{"formula": "HfZrTi2O8", "sg": "Pmmm", "xc": "DFT (r2SCAN)", "remark": "doubtful: the cell and its end members may not have kept one structure", "mixing enthalpy with respect to Pmmm ZrTiO₄ and Pmmm HfTiO₄ [meV per atom]": 0.487}